Calculated properties

Q: What does r²SCAN give for In5Sr6Zn (Cmmm)?
A: The nearest-neighbour Sr–Zn distance is 3.44 Å and the nearest-neighbour Sr–In distance is 3.46 Å.

Task: estimate the r²SCAN+rVV10 result for C11H11ClN2O6S (P-1).
Answer: nearest-neighbour H–N distance 1.02 Å, nearest-neighbour C–H distance 1.08 Å, nearest-neighbour C–N distance 1.35 Å, NN C–C separation 1.37 Å, nearest-neighbour O–Cl distance 1.44 Å and nearest-neighbour O–S distance 1.44 Å

Q: What does r²SCAN give for Mo5V2 (C2/m)?
A: The nearest-neighbour V–Mo distance is 2.67 Å and the NN Mo–Mo separation is 2.69 Å.

Q: What does r²SCAN give for F2K5O4Sb (Amm2)?
A: The nearest-neighbour Sb–O distance is 1.89 Å and the nearest-neighbour K–F distance is 2.57 Å.

Task: estimate the r²SCAN+U+rVV10 result for AgBr5KMn (C2/c).
Answer: nearest-neighbour Mn–Br distance 2.47 Å, nearest-neighbour Ag–Br distance 2.57 Å and nearest-neighbour K–Br distance 3.27 Å

Task: estimate the r²SCAN+rVV10 result for CaI8K3Tl3 (R-3m).
Answer: nearest-neighbour Ca–I distance 3.16 Å, nearest-neighbour K–I distance 3.46 Å and nearest-neighbour Tl–I distance 3.48 Å

Task: estimate the r²SCAN result for Nb2W4Mo3 (P-3m1).
Answer: NN W–W separation 2.72 Å, nearest-neighbour W–Mo distance 2.74 Å and nearest-neighbour Nb–W distance 2.76 Å

Q: What does r²SCAN+U give for BaMnO5Sr2 (I4/mcm)?
A: The nearest-neighbour Mn–O distance is 1.77 Å, the nearest-neighbour Sr–O distance is 2.50 Å and the nearest-neighbour Ba–O distance is 2.88 Å.

Task: estimate the r²SCAN+rVV10 result for Na3S3SeTa (R3m).
Answer: nearest-neighbour Ta–S distance 2.28 Å, nearest-neighbour Ta–Se distance 2.41 Å and nearest-neighbour Na–S distance 2.79 Å

Task: estimate the r²SCAN+U result for F6NaPuTl (P-31c).
Answer: nearest-neighbour Pu–F distance 2.17 Å, nearest-neighbour Na–F distance 2.31 Å and nearest-neighbour Tl–F distance 2.80 Å

Task: estimate the r²SCAN+rVV10 result for As8Ba4CeTh3 (R-3m).
Answer: nearest-neighbour Ce–As distance 2.98 Å, nearest-neighbour Th–As distance 3.00 Å and nearest-neighbour Ba–As distance 3.32 Å

Task: estimate the r²SCAN result for CaCo2N2 (I4/mcm).
Answer: nearest-neighbour Co–N distance 1.71 Å and nearest-neighbour Ca–N distance 2.95 Å

Q: What does r²SCAN give for Ru2AlB2 (I4/mmm)?
A: The NN B–B separation is 2.04 Å, the nearest-neighbour Ru–B distance is 2.18 Å and the nearest-neighbour Ru–Al distance is 2.58 Å.

Task: estimate the r²SCAN+U result for Ba3CoTc2O9 (C2/m).
Answer: nearest-neighbour Tc–O distance 1.89 Å, nearest-neighbour Co–O distance 2.09 Å and nearest-neighbour Ba–O distance 2.83 Å

Q: What does r²SCAN give for PdCuAl2 (P4/mmm)?
A: The nearest-neighbour Cu–Al distance is 2.58 Å and the nearest-neighbour Pd–Al distance is 2.63 Å.

Task: estimate the r²SCAN+rVV10 result for CdCl8Mg2Sn (P2/m).
Answer: nearest-neighbour Mg–Cl distance 2.51 Å, nearest-neighbour Cd–Cl distance 2.60 Å and nearest-neighbour Sn–Cl distance 2.78 Å

Q: What does r²SCAN give for O5Sc6 (C2/m)?
A: The nearest-neighbour Sc–O distance is 2.20 Å.

Task: estimate the r²SCAN result for AlO2Ti4Zn (P-6m2).
Answer: nearest-neighbour Ti–O distance 2.12 Å, nearest-neighbour Ti–Zn distance 2.76 Å and nearest-neighbour Ti–Al distance 2.77 Å

Task: estimate the r²SCAN result for Ga4Pd3Y (P4/mmm).
Answer: nearest-neighbour Pd–Ga distance 2.51 Å and nearest-neighbour Y–Pd distance 3.21 Å

Q: What does r²SCAN give for Al4MgY (Immm)?
A: The NN Al–Al separation is 2.66 Å, the nearest-neighbour Mg–Al distance is 2.97 Å and the nearest-neighbour Y–Al distance is 3.08 Å.

Q: What does r²SCAN+rVV10 give for AgBiSe2 (P-3m1)?
A: The nearest-neighbour Ag–Se distance is 2.87 Å and the nearest-neighbour Bi–Se distance is 2.96 Å.

Task: estimate the r²SCAN+rVV10 result for YSnSe (P4/nmm).
Answer: NN Sn–Sn separation 2.87 Å and nearest-neighbour Y–Se distance 2.94 Å

Q: What does r²SCAN give for Ru5Ta (Cmmm)?
A: The NN Ru–Ru separation is 2.60 Å and the nearest-neighbour Ta–Ru distance is 2.70 Å.

Task: estimate the r²SCAN result for Fe2PrSi2 (I4/mmm).
Answer: nearest-neighbour Fe–Si distance 2.43 Å and nearest-neighbour Pr–Si distance 3.08 Å

Task: estimate the r²SCAN result for Er2O6U (Immm).
Answer: nearest-neighbour U–O distance 2.15 Å and nearest-neighbour Er–O distance 2.30 Å

Q: What does r²SCAN give for O6Rb (C2/c)?
A: The NN O–O separation is 1.24 Å and the nearest-neighbour Rb–O distance is 3.03 Å.

Q: What does r²SCAN+rVV10 give for KPaS3 (R-3)?
A: The nearest-neighbour Pa–S distance is 2.64 Å and the nearest-neighbour K–S distance is 3.09 Å.

Q: What does r²SCAN+rVV10 give for Y3HfBi5 (P63/mcm)?
A: The nearest-neighbour Hf–Bi distance is 3.00 Å, the NN Bi–Bi separation is 3.18 Å and the nearest-neighbour Y–Bi distance is 3.21 Å.

Task: estimate the r²SCAN result for HfIrNiSn (F-43m).
Answer: nearest-neighbour Hf–Ni distance 2.77 Å, nearest-neighbour Ir–Sn distance 2.77 Å and nearest-neighbour Ni–Sn distance 2.77 Å

Task: estimate the r²SCAN result for LiSmSn2 (Cmcm).
Answer: nearest-neighbour Li–Sn distance 2.48 Å and nearest-neighbour Sm–Sn distance 3.39 Å

Q: What does r²SCAN give for ZnTi2Se4 (Fd-3m)?
A: The nearest-neighbour Zn–Se distance is 2.43 Å and the nearest-neighbour Ti–Se distance is 2.61 Å.

Task: estimate the r²SCAN+rVV10 result for Br4NaZr (P2/m).
Answer: nearest-neighbour Zr–Br distance 2.65 Å and nearest-neighbour Na–Br distance 2.88 Å